Calculations on Rb2NaPaSe4 (P2/m, monoclinic) with r2SCAN+rVV10 yield a theoretical lowest direct bandgap including spin-orbit interaction of 1.30 eV.

With r2SCAN, we obtain for AuIn5S8 (F-43m, cubic) a theoretical lowest direct bandgap including spin-orbit interaction of 0.26 eV.

With r2SCAN+rVV10, we obtain for BaPbMgBr6 (P-31c, trigonal) a theoretical lowest direct bandgap including spin-orbit interaction of 3.61 eV.

With r2SCAN+rVV10, we obtain for SrCaZnSbP (Cmc2_1, orthorhombic) a theoretical lowest direct bandgap including spin-orbit interaction of 1.00 eV.

Calculations on C10H21Cl2N3OPt (P-1, triclinic) with r2SCAN+rVV10 yield a theoretical lowest direct bandgap including spin-orbit interaction of 3.47 eV.

Calculations on SrCa2WO6 (R3, rhombohedral) with r2SCAN yield a theoretical lowest direct bandgap including spin-orbit interaction of 3.88 eV.

Calculations on Cs2TlLaO4 (I-4, tetragonal) with r2SCAN+rVV10 yield a theoretical lowest direct bandgap including spin-orbit interaction of 2.69 eV.

With r2SCAN, we obtain for calcium tungstate (Cmc2_1, orthorhombic) a theoretical lowest direct bandgap including spin-orbit interaction of 2.94 eV.